First-principles data

[r2SCAN meta-GGA] W₃Co₃N [Fd-3m, cubic]: net magnetic moment = 0.77 μB per atom
[r2SCAN meta-GGA] (110)-oriented Nb₅Si₄ surface [P4₁2₁2, tetragonal]: surface energy = 1.74 J/m²
[r2SCAN meta-GGA] (C₅H₅NBr)(BF₄) [C2/c, monoclinic]: net magnetic moment = 0.00 μB per atom
[r2SCAN+DMFT at 600 K with a fixed double counting, paramagnetic, from the conductivity under 0.5 eV] Fe₃Co₃Ga₂B [P-62m, hexagonal], double counting: fixed, bands: r2scan, kelvin: 600, wavelength: 5000: plasma energy of the conductivity under 0.5 eV by DMFT = 4.08 eV
[r2SCAN meta-GGA] Mg₃Au₂ [I4/mmm, tetragonal]: spin polarisation of the current, negative for the minority spin = 0.00 %, lowest plasma frequency of any direction = 7.44 eV, highest plasma frequency of any direction = 7.82 eV, resistivity times mean free path = 10.8 10⁻¹⁶ Ω m², resistivity times mean free path, along the best axis = 10.4 10⁻¹⁶ Ω m², resistivity times mean free path, along the worst axis = 11.5 10⁻¹⁶ Ω m²
[r2SCAN+rVV10] TiFePd₆ [P4/mmm, tetragonal] (remark: the magnetic order is undecided): largest atomic moment = 3.64 μB, magnetisation = 0.47 T, size of the spin polarisation at Fermi level = 20 %, lead of parallel spins over the best other order = 6 meV per magnetic atom
[r2SCAN meta-GGA] Ti₂S [Pnnm, orthorhombic]: density = 4.84 g/cm³, energy above competing phases = -46 meV/atom, cohesive energy = 5.32 eV/atom, states at Fermi level = 0.62 per eV per atom [measured: density = 4.8 g/cm³]
[r2SCAN+rVV10] ScInS3 [Cmc21]: lattice thermal conductivity in r2SCAN with dispersion forces at 300 K in the best direction = 8.4 W/(m K)
[r2SCAN+rVV10] Mg₅SeS₄ [I4/mmm, tetragonal]: formation energy = -1.64 eV per atom
[r2SCAN meta-GGA] V₃Mn₃Si₂ [R3m, rhombohedral]: net magnetic moment = 0.50 μB per atom
[r2SCAN+rVV10] Cd2Sn2SbP3 [C2]: shear modulus = 27 GPa, Young's modulus = 71 GPa
[r2SCAN meta-GGA] LiBaYTe₃ [Cmcm, orthorhombic]: shear modulus = 18 GPa, Young's modulus = 46 GPa
[r2SCAN, for the best-conducting or the mean polarisation] Sc₄Rh₇As₆ [Im-3m, cubic] (remark: above a zero of ε1 at 0.54 eV that is too damped to count): energy of the lowest plasmon for the best-conducting or the mean polarisation = 20.15 eV
[HSE06 hybrid DFT] yttrium sulfide (Y₂S₃) [R-3c, rhombohedral]: calculated band gap = 3.44 eV [measured: Y2S3 (monoclinic, P21/m): band gap = 2.58 eV]
[r2SCAN+rVV10 with independent particles and HSE06's gap, at long wavelengths] CuBS2 [I-42d]: long-wave birefringence by independent particles = 0.036, long-wave refractive index by independent particles = 2.69
[DD-r2SCANH] SiS2 [P21/c]: excess of the least direct gap over the band gap by DD-r2SCANH = 0.21 eV